Computed values

* AgSbOS in P3m1: PBEsol ρ 5.822 g/cc, mean distance to the closest neighbouring atom 2.345 Å, lattice constant a 3.960 Å, c-axis lattice parameter 5.832 Å, mean bond length between the Sb site and its 4 nearest neighbours 2.319 Å